[r²SCAN] CoSnSb in Pmn21: formation energy = 0.04 eV/atom